Formula & Case & Theory & Remark & log10 of the reactive sticking coefficient at 300 °C, neglecting site blocking by the layer \\
\hline
dissociation of adsorbed HCOOH into adsorbed COOH and H on F-precovered Mo(110) (10.7 F atoms per nm²) & 1.12 nm² cell & harmonic transition-state theory on optB88-vdW//rev-vdW-DF2 & the same calculation in rev-vdW-DF2 missed its lab check on clean surfaces' barriers; the layer has a lower arrangement that the search missed; the barrier may be too high, as the path starts above the reactants' lowest state; the layer rearranges into a higher form than its reference, and a lower one may exist; any barrier to entering the layer is left out & 0.0 \\
reaction RuCp2* → Ru(cyclo[CCHCHCHCH])(Cp)* + H* on Ru(0001) precovered with 5.0 O per nm² & 1.59 nm² cell & harmonic transition-state theory on rev-vdW-DF2 & this method missed its lab check on clean surfaces' barriers; any barrier to entering the layer is left out; may be too fast, as any rise to the separated fragments isn't counted & 0.0 \\